[r²SCAN on HSE06 geometries] alpha-Al2O3 (R-3c), Ca on Al's site, charge 0, spin 1/2, about C1 symmetry, nucleus: Al with 6 O at 1.80 to 2.15 Å, 1.86 Å from the atom with the most spin (remark: the isotropic part lacks core polarization): isotropic component of the aluminum-27 hyperfine interaction = -18.6 MHz, b(²⁷Al) = (A_∥ − A_iso)/2 = 0.35 MHz
[r²SCAN ΔSCF] MgO (Fm-3m), Na on Mg's site next to interstitial H, charge 0, atom: O with 1 H at 0.97 Å, 5 Mg at 2.09 to 2.29 Å and 1 Na at 2.35 Å, 1.0 Å from the defect (remark: such values missed their lab check): ΔE_B(O 1s) relative to the perfect crystal = 2.79 eV, initial-state term of ΔE_B(O 1s) (defective minus perfect crystal) = 2.35 eV, screening contribution to the O 1s binding-energy shift with respect to the pristine crystal = 0.44 eV
[DFT-r2SCAN] interstitial V in amorphous Si₃N₄, midgap Fermi level (remark: not checked against measurements; a learned potential made the glass; no lower charge was tried; the guest binds to a flaw of the glass in some cells): equilibrium charge state = 0.00 e
[r²SCAN-D4//ωB97X-D3(BJ)] the gas-phase dissociative ionization e⁻ + MoO2Cl2(thf) → MoOCl2(thf)⁺ + O + 2 e⁻, thf: tetrahydrofuran (remark: not checked against measurements): thermodynamic energy threshold E_thr at 0 K = 12.85 eV
[DFT-r2SCAN] Nb2N (P-31m), interstitial Cl, another low site, Cl takes a site of N and pushes that atom out, Cl next to 6 Nb, host N displaced off the lattice sites, 0.04 Å from the nearest ideal N site: nearest Cl–Nb separation = 2.34 Å
[optB86b-vdW on r²SCAN geometries] NbC (Fm-3m), Ag on Nb's site, rich limits set by the pure elements or spontaneous vacancies, ignoring other compounds (remark: not checked against measurements): heat of solution of bulk silver at the Nb-rich limit = 4.72 eV, heat of solution of bulk silver at the C-rich limit = 4.60 eV
[DFT-HSE06] monoclinic ZrO₂, Ca atom occupying a Zr lattice site neighboring a Ta atom occupying a Zr lattice site, charge -2, spin 1/2, about C1 symmetry, nucleus: O with 1 Ta at 2.03 Å and 2 Zr at 2.08 to 2.14 Å, 2.03 Å from the atom with the most spin: ¹⁷O isotropic hyperfine coupling constant = 3.93 MHz, anisotropic part b of the ¹⁷O hyperfine interaction (A∥ = a_iso + 2b) = -2.87 MHz, nuclear quadrupole coupling constant of ¹⁷O = -1.69 MHz, quadrupolar asymmetry parameter η_Q = 0.73, ∫(ρ↑ − ρ↓) dV over the atom's Voronoi cell = 0.034 electrons, spin-up minus spin-down s occupation in the atom's PAW sphere = -0.001 electrons
[r²SCAN on r²SCAN+rVV10 geometries] fluorinated monoclinic HfO2(-111), with 18.3 F per nm², surface Hf atom (bonded to 4 F and O, and to O and C of the adsorbate; 0.2 Å below the adsorbate-free surface's top heavy atom) beside intact adsorbed AlMe2(OiPr), coverage 0.76 per nm² (remark: the surface is metastable, as it has a lower form; a bond of the surface opens): ground-state QTAIM charge of Hf = 2.73 e
[DFT-r2SCAN] O interstitial at SiO₂/4H-SiC interfaces on the two polar faces, 0.7 Å into the amorphous SiO2 from interface 1, the Si face, (0001), of 4H-SiC against SiO2, bonded to 1 C + 1 Si at charge +2, bonded to 1 Si at charge -2 (remark: one site in one model; a metastable level in HSE06; the same calculation in HSE06 missed its lab check): +2/+1 CTL referenced to the 4H-SiC VBM = 0.18 eV, +1/0 CTL referenced to the 4H-SiC VBM = 0.15 eV
[DFT-r2SCAN] CuAu-type In₀.₅Ga₀.₅As, Si atom occupying an In lattice site, In and Ga in alternate (001) planes (the real alloy is mostly random), charge +1, D2d symmetry, atom: the defect's Si, with 4 As as neighbours: Einstein wavenumber ν̃_E in the stiffest direction with the remaining atoms held fixed = 330 1/cm, middle principal Einstein frequency of the atom with the rest of the lattice held fixed = 324 1/cm, lowest vibrational wavenumber from the single-atom partial Hessian (all other atoms frozen) = 324 1/cm
[CCSD(T)//ωB97X-D3(BJ)] the gas-phase protolysis InCl3 + CH3CH2OH → In(CH3CH2O)Cl2 + HCl: enthalpy of reaction at 298 K = 69.2 kJ/mol
[RPBE] diffusion of the pair of substitutional Cl and a vacancy on Si sites along the (011) twin boundary in MnP-type NiSi (remark: not checked against measurements): energy barrier to migration along [100] = 1.29 eV, energy barrier to migration along [011̄] = 1.26 eV, lowest activation energy for migration along the boundary minus that in the bulk = -0.01 eV, migration barrier in the easiest direction minus the bulk's, plus the segregation energy = -0.35 eV
[DFT-r2SCAN] In₂O₃ in the amorphous state, O atom (bonded to 3 In; 3.07 Å from the defect) at interstitial H (charge +1; as a hydroxyl; nearest metals In at 2.6 Å, In at 2.7 Å, In at 2.7 Å, In at 2.9 Å and In at 2.9 Å) (remark: such values missed their lab check; a learned potential made the glass): C_Q (e²qQ/h) of ¹⁷O = 5.52 MHz, η_Q = 0.04
[RPBE] Sb diffusion along the Σ5 (210)[001] symmetric tilt grain boundary in fcc Rh (remark: the same calculation in r2SCAN missed its lab check): activation enthalpy of diffusion in the [001] direction, including any defect formation enthalpy = 1.82 eV, activation enthalpy of diffusion in the [12̄0] direction, including any defect formation enthalpy = 2.36 eV, activation energy difference relative to bulk diffusion, along the easiest direction = -1.30 eV, activation energy of the triple product sδD_gb minus that of bulk diffusion (easiest direction) = -2.01 eV
[DFT-r2SCAN] h-BN (P6₃/mmc), Al atom occupying a B lattice site neighboring B on the N site, at the experimental lattice parameters, charge state +2 (remark: such values missed their lab check, which had only other elements): B 1s XPS binding energy shift from the pristine host (initial-state approximation, one atom 1.1 Å away from the defect center) = 3.45 eV, B 1s XPS binding energy shift from the pristine host (initial-state approximation, one atom 2.0 Å away from the defect center) = 2.29 eV, B 1s XPS binding energy shift from the pristine host (initial-state approximation, one atom 2.2 Å away from the defect center) = 1.22 eV, B 1s XPS binding energy shift from the pristine host (initial-state approximation, one atom 2.6 Å away from the defect center) = 1.63 eV, B 1s XPS binding energy shift from the pristine host (initial-state approximation, one atom 2.9 Å away from the defect center) = 2.09 eV, B 1s XPS binding energy shift from the pristine host (initial-state approximation, one atom 3.0 Å away from the defect center) = 1.74 eV
[DFT-r2SCAN] amorphous In-Ga-Zn oxide (In:Ga:Zn = 1:2:1), O atom (bonded to 2 Ga and 1 Zn; 2.91 Å from the defect) at an O vacancy holding one H (charge +1; as H on metal; the missing O was bonded to 1 In and 2 Ga; nearest metals Ga at 1.8 Å, Ga at 2.2 Å, In at 3.3 Å, In at 3.4 Å and Ga at 3.5 Å) (remark: such values missed their lab check; a learned potential made the glass): C_Q (e²qQ/h) of ¹⁷O = 5.66 MHz, η_Q = 0.53
[HISS] Si vacancy near the SiO₂/Si(111) interface, site with 4 bonded Si neighbours, 8.0 Å into Si from interface 1 (remark: one site in one model; a nearby site is lower; a lower state of another sort isn't counted; the same calculation in HSE06 missed its lab check): effective correlation energy U (negative for negative-U behavior), charge state 0 = 0.77 eV, effective correlation energy U (negative for negative-U behavior), charge state -1 = 0.07 eV
[DD-PBE0 on HSE06 geometries] A-type La₂O₃, Hf atom occupying a La lattice site neighboring a La-site vacancy, charge -3, spin 1/2, about C1 symmetry, nucleus: La with 7 O at 2.32 to 2.76 Å, 6.77 Å from the atom with the most spin (remark: not fully relaxed; probably depends on the cell's size; the isotropic part lacks core polarization): ¹³⁹La isotropic hyperfine coupling constant = 22.0 MHz, anisotropic ¹³⁹La hyperfine coupling constant b (A∥ = a + 2b) = -0.38 MHz
[rev-vdW-DF2//r²SCAN+rVV10] S-covered Au(100) at a coverage of 8.9 S atoms/nm², starting from the clean surface, reaction H2S(g) → S(surface) + H2(g), cell area 1.34 nm² (remark: r2SCAN+rVV10 missed its lab check; a rebuilt layer, which a real surface needn't reach): average reaction energy from zero to this coverage = -0.23 eV
[TASK] oxygen vacancy with incorporated hydrogen near the interface between amorphous HfO₂ and the amorphous InGaZnO₄ beneath it, within non-crystalline InGaZnO₄, 6.3 Å from interface no. 1 (remark: one site in one model; the glass itself may hold the carrier; the passivant doesn't stay bonded at the defect; includes a wider rearrangement of the stack; its depth differs with its charge; the same calculation in HSE06 missed its lab check): ε(+3/+1) − E_VBM, a-InGaZnO₄ = 1.66 eV
[binary-encounter-Bethe (BEB) theory on G0W0 levels//ωB97X-D3(BJ)] gaseous LaCl3(OH2), name: aquatrichlorolanthanum (remark: not checked against measurements): total ionisation cross section σ_ion for 100 eV electrons = 17.7 Å², total ionisation cross section σ_ion for 200 eV electrons = 13.7 Å², total ionisation cross section σ_ion for 500 eV electrons = 7.84 Å², total ionisation cross section σ_ion for 1000 eV electrons = 4.71 Å²
[HSE06 ΔSCF] Si₃N₄ layer on the (001) surface of silicon, Si atom (bonded to 4 Si at 2.36 to 2.60 Å; 2.2 Å from the defect's centre; 7.9 Å into the Si from the other interface) at a Si vacancy (charge -2; 9.3 Å into the Si from the interface) in a stack (remark: atoms' shifts narrowly missed their lab check; one small model of the interface; the frozen core made Si's shifts 12% too large in test molecules): E_B(Si 2p, with defect) − E_B(Si 2p, same atom without defect) = -0.95 eV
[binary-encounter-Bethe (BEB) theory on G0W0 levels//ωB97X-D3(BJ)] gaseous Ir(hfac)(CO), name: carbonyl(hexafluoroacetylacetonato)iridium (remark: not checked against measurements): peak total electron-impact ionisation cross-section = 27.7 Å², electron kinetic energy at the ionisation cross-section peak (E_peak) = 96 eV
[ωB97M-V/C-PCM//B3LYP-D4] Si–Ge bond oxidation by aqueous H₂O₂/HCl in the SiH₃-GeH₃ cluster model of SiGe, 1 mol dm⁻³ preassociated etchant, 3 further water molecules treated explicitly, oxidation in one elementary step (remark: this method missed its lab check; the change with temperature is unreliable; ωB97M-V's barriers for Ge and SiGe are far above those from measured etch rates): lg(k/s⁻¹) per bond from Eyring theory at 80 °C and c(preassociated etchant) = 1 mol/L = -8.2
[r²SCAN+rVV10] SiMe3Cl adsorbed on α-cristobalite SiO2(101) with 4.9 OCH3 per nm², molecularly adsorbed at 0.61 per nm² (remark: distant slab atoms move, so it may depend on the cell's size): shortest nonbonded distance from H of the adsorbed species to O of the substrate surface = 2.49 Å, largest change in Si-Cl bond length on adsorption = 0.013 Å
[DFT-HSE06] 3C-SiC, Ag atom occupying a Si lattice site, 3C polytype, charge +1, spin 1, about C3v symmetry, nucleus: C with 3 Si at 1.85 to 1.88 Å and 1 Ag at 2.13 Å, with the most spin, mean of 3 alike: A(¹³C) principal value (smallest in magnitude) = -0.35 MHz, intermediate-magnitude principal value of the ¹³C hyperfine tensor = 2.21 MHz, ¹³C hyperfine principal value A_zz (largest in magnitude) = 58.0 MHz, core spin-polarisation contribution to the ¹³C Fermi contact term = -23.4 MHz
[r²SCAN-D4//ωB97X-D3(BJ)] intermediate species formed as PtHF₅ and H₂ undergo gas-phase protonolysis to PtH₂F₄ and HF, triplet, whose only reacting bonds are the old Pt-F and the new H-F (remark: not checked against measurements; a species has a lower, rearranged form; strong spin-orbit coupling is left out): H_rel (298 K, separated reactants as zero) = -71.3 kJ/mol
[transition-state theory on PBE0-D3(BJ) on r²SCAN+rVV10 geometries] amorphous GeS2, one HF molecule (remark: not checked against measurements; a learned potential made the glass; uncertain by an order of magnitude or more; a real film may be far more permeable): log10 permeability in mol/(m s Pa) at 200 °C (dilute-gas limit, median of 5 cells) = -13.9, log10 permeability in mol/(m s Pa) at 400 °C (dilute-gas limit, median of 5 cells) = -14.1
[r²SCAN molecular dynamics] clean Ge(100)-p(2×2) (buckled dimers) + 3.1 HF/nm², recoil ejection of GeF from the surface, single 6.811 eV recoil event, entire GeF fragment knocked perpendicularly away from the surface, initially held by 3 Ge–Ge bonds with its Ge atom 1.66 Å lower than the highest atom, lateral cell area 1.28 nm², 0 K: out-of-plane translational kinetic energy of the GeF group at time 143.8 fs = 1.19 eV, out-of-plane translational kinetic energy of the GeF group at time 178.3 fs = 0.93 eV, out-of-plane translational kinetic energy of the GeF group at time 215.8 fs = 0.77 eV
[HSE06 on r²SCAN geometries] underdense amorphous InGaZnO₄ of density 5.24 g/cm³, H on metal at an O vacancy holding one H (charge -1; with two electrons trapped on metals) (remark: such values missed their lab check, which had only other elements; a learned potential made the glass; some sites may ionize in a larger cell; some sites include a lasting rearrangement of the glass; most sites are probably less stable than at charge +1): ²H NQCC magnitude abs(C_Q), averaged over the 7 sites where it is bonded to 1 In and 1 Zn = 0.062 MHz, ²H quadrupole coupling constant magnitude C_Q averaged over the 3 sites where the ²H bonds to 2 Zn = 0.070 MHz
[DD-PBE0 on HSE06 geometries] rutile TiO₂, Os atom occupying a Ti lattice site, charge 0, spin 1, about D2h symmetry, nucleus: Ti with 6 O at 1.92 to 1.97 Å, 3.59 Å from the atom with the most spin, mean of 4 alike (remark: not checked against measurements): ⁴⁷Ti quadrupolar coupling constant = -13.4 MHz
[BEEF-vdW on rev-vdW-DF2 geometries] clean GaN(101̄0) surface, ordered monolayer of the sulfonic acid C8H18O3S (R-SO3H → RSO3* + H*, R = octyl, H* on a surface anion), molecular coverage 3.04 nm⁻², 1 per periodic cell (remark: this kind of calculation missed its lab check; such changes were mostly too negative): work function change upon coating (vacuum level shift, no band bending) = -0.32 eV